Calculated properties

Crystal	Symmetry	System	Method	Remark	Result
half-Heusler TiPtGe	F-43m	-	PBEsol+DMFT	-	largest screened d-shell local moment in the paramagnetic phase 0.017 Bohr magnetons; largest unscreened (instantaneous) d-shell local moment 1.574 Bohr magnetons
intermetallic TaVAu6	Cmmm	-	PBEsol+DMFT	-	largest screened d-shell local moment in the paramagnetic phase 3.003 Bohr magnetons; largest unscreened (instantaneous) d-shell local moment 3.260 Bohr magnetons
intermetallic CoCu5	P4/mmm	+1.5% strain applied along the [001] axis	PBEsol+DMFT	-	largest screened d-shell local moment in the paramagnetic phase 1.172 Bohr magnetons; largest unscreened (instantaneous) d-shell local moment 1.677 Bohr magnetons; mass enhancement factor 3.067
TaRhNiMn	I-4m2	-	PBEsol+DMFT	-	largest screened d-shell local moment in the paramagnetic phase 2.551 Bohr magnetons; largest unscreened (instantaneous) d-shell local moment 2.982 Bohr magnetons
yttrium titanium germanide (YTi2Ge2)	I4/mmm	-	PBEsol+DMFT	-	largest screened d-shell local moment in the paramagnetic phase 0.371 Bohr magnetons; largest unscreened (instantaneous) d-shell local moment 1.670 Bohr magnetons; mass enhancement factor 1.342
CaMnF6	R-3	-4.5% uniaxial strain along [0001]	PBEsol+DMFT	-	largest screened d-shell local moment in the paramagnetic phase 2.940 Bohr magnetons; largest unscreened (instantaneous) d-shell local moment 3.090 Bohr magnetons
NiAs-type TiS	-	-	PBEsol+DMFT	-	largest screened d-shell local moment in the paramagnetic phase 0.214 Bohr magnetons; largest unscreened (instantaneous) d-shell local moment 1.623 Bohr magnetons; mass enhancement factor 1.286
lutetium cobalt hydride (LuCoH6)	R-3m	-	PBEsol+DMFT	-	largest screened d-shell local moment in the paramagnetic phase 0.000 Bohr magnetons; largest unscreened (instantaneous) d-shell local moment 1.233 Bohr magnetons
intermetallic Hf2ZrRh	P4/mmm	-	PBEsol+DMFT	-	largest screened d-shell local moment in the paramagnetic phase 0.069 Bohr magnetons; largest unscreened (instantaneous) d-shell local moment 1.231 Bohr magnetons; mass enhancement factor 1.026
intermetallic W2IrCu	I4/mmm	-	PBEsol+DMFT	-	largest screened d-shell local moment in the paramagnetic phase 0.009 Bohr magnetons; largest unscreened (instantaneous) d-shell local moment 0.487 Bohr magnetons; mass enhancement factor 1.003
hafnium zirconium vanadium germanide (HfZrV2Ge2)	P4mm	-	PBEsol+DMFT	-	largest screened d-shell local moment in the paramagnetic phase 0.168 Bohr magnetons; largest unscreened (instantaneous) d-shell local moment 1.860 Bohr magnetons; mass enhancement factor 1.220
intermetallic MnPt4	I4/m	-	PBEsol+DMFT	not the ground state	largest screened d-shell local moment in the paramagnetic phase 3.930 Bohr magnetons; largest unscreened (instantaneous) d-shell local moment 4.038 Bohr magnetons
titanium nitride (Ti3N)	P6322	-	PBEsol+DMFT	-	largest screened d-shell local moment in the paramagnetic phase 0.104 Bohr magnetons; largest unscreened (instantaneous) d-shell local moment 1.596 Bohr magnetons; mass enhancement factor 1.222
intermetallic Ta5Mo	P4/mmm	-	PBEsol+DMFT	-	largest screened d-shell local moment in the paramagnetic phase 0.102 Bohr magnetons; largest unscreened (instantaneous) d-shell local moment 1.717 Bohr magnetons; mass enhancement factor 1.020
intermetallic La2Ru3Mn	R-3m	-	PBEsol+DMFT	-	largest screened d-shell local moment in the paramagnetic phase 3.235 Bohr magnetons; largest unscreened (instantaneous) d-shell local moment 3.477 Bohr magnetons
Ta3Ti2CN4	P-6m2	cell parameters taken from Ta3V2CN4	PBEsol+DMFT	-	largest screened d-shell local moment in the paramagnetic phase 0.176 Bohr magnetons; largest unscreened (instantaneous) d-shell local moment 1.472 Bohr magnetons; mass enhancement factor 1.172
ZrTi2AgN	P4/mmm	-1% uniaxial strain along [110]	PBEsol+DMFT	-	largest screened d-shell local moment in the paramagnetic phase 0.294 Bohr magnetons; largest unscreened (instantaneous) d-shell local moment 1.613 Bohr magnetons; mass enhancement factor 1.317
Ta3NbMo2	P4/mmm	-	PBEsol+DMFT	-	largest screened d-shell local moment in the paramagnetic phase 0.139 Bohr magnetons; largest unscreened (instantaneous) d-shell local moment 1.740 Bohr magnetons; mass enhancement factor 1.066
intermetallic MgHfPd2	P4/mmm	-	PBEsol+DMFT	-	largest screened d-shell local moment in the paramagnetic phase 0.000 Bohr magnetons; largest unscreened (instantaneous) d-shell local moment 0.709 Bohr magnetons; mass enhancement factor 1.008
TiSi2C3	P3m1	at 10 GPa	PBEsol+DMFT	-	largest screened d-shell local moment in the paramagnetic phase 0.000 Bohr magnetons; largest unscreened (instantaneous) d-shell local moment 1.470 Bohr magnetons
nickel selenide (NiSe)	R-3m	-	PBEsol+DMFT	-	largest screened d-shell local moment in the paramagnetic phase 0.099 Bohr magnetons; largest unscreened (instantaneous) d-shell local moment 1.070 Bohr magnetons; mass enhancement factor 1.346
intermetallic NbRh2Sn	I4/mmm	-	PBEsol+DMFT	-	largest screened d-shell local moment in the paramagnetic phase 0.200 Bohr magnetons; largest unscreened (instantaneous) d-shell local moment 1.710 Bohr magnetons; mass enhancement factor 1.185
nickel silicide (Ni2Si)	Fm-3m	-	PBEsol+DMFT	-	largest screened d-shell local moment in the paramagnetic phase 0.067 Bohr magnetons; largest unscreened (instantaneous) d-shell local moment 0.981 Bohr magnetons; mass enhancement factor 1.247
D019 Fe3Ga	P63/mmc	+1.6% strain applied along the [0001] axis	PBEsol+DMFT	-	largest screened d-shell local moment in the paramagnetic phase 1.514 Bohr magnetons; largest unscreened (instantaneous) d-shell local moment 2.206 Bohr magnetons; mass enhancement factor 3.897
intermetallic Nb2TaRh	P4/mmm	-	PBEsol+DMFT	-	largest screened d-shell local moment in the paramagnetic phase 0.054 Bohr magnetons; largest unscreened (instantaneous) d-shell local moment 1.737 Bohr magnetons; mass enhancement factor 1.098
FeGa2	Pmmm	-	PBEsol+DMFT	-	largest screened d-shell local moment in the paramagnetic phase 0.538 Bohr magnetons; largest unscreened (instantaneous) d-shell local moment 1.777 Bohr magnetons; mass enhancement factor 1.680
magnesium vanadium oxide (MgVO3)	Cmcm	-3% strain applied along the [001] axis	PBEsol+DMFT	-	largest screened d-shell local moment in the paramagnetic phase 1.007 Bohr magnetons; largest unscreened (instantaneous) d-shell local moment 1.584 Bohr magnetons
VGaRu2	P4/mmm	-	PBEsol+DMFT	-	largest screened d-shell local moment in the paramagnetic phase 0.126 Bohr magnetons; largest unscreened (instantaneous) d-shell local moment 1.759 Bohr magnetons; mass enhancement factor 1.214
MoPd3	P63/mmc	-	PBEsol+DMFT	-	largest screened d-shell local moment in the paramagnetic phase 0.501 Bohr magnetons; largest unscreened (instantaneous) d-shell local moment 1.917 Bohr magnetons; mass enhancement factor 1.296
NiAsTe	P3m1	-	PBEsol+DMFT	-	largest screened d-shell local moment in the paramagnetic phase 0.043 Bohr magnetons; largest unscreened (instantaneous) d-shell local moment 1.012 Bohr magnetons; mass enhancement factor 1.092
Zr2Ni2Sn	Cmmm	+1.5% biaxial strain in the (010) plane	PBEsol+DMFT	-	largest screened d-shell local moment in the paramagnetic phase 0.062 Bohr magnetons; largest unscreened (instantaneous) d-shell local moment 1.039 Bohr magnetons; mass enhancement factor 1.098
Nb2Co3Ni3	C222	-	PBEsol+DMFT	-	largest screened d-shell local moment in the paramagnetic phase 0.532 Bohr magnetons; largest unscreened (instantaneous) d-shell local moment 1.740 Bohr magnetons; mass enhancement factor 1.690